DFT results

crystal  system  theory  remark  calculated band centre of the Ge s gap band above the VBM [eV]  calculated bottom of the Ge s level in the gap, above the valence band edge [eV]  calculated Ge s gap-band top above the valence-band top [eV]  Ge s gap-state filling [%]  percentage of the Ge s defect level within the gap projected onto Ge [%]
MgZnO2 (Pmc21) with 12.5% of the Mg sites occupied by Ge (2.6×10²¹ cm⁻³)  ordered alloy, periodic array of neutral dopants, at the undoped r2SCAN lattice, no spin-orbit coupling  TASK on r²SCAN geometries  not checked against measurements; the host is distorted throughout the cell; the valence band edge is ill-defined  1.44  1.21  1.55  100  31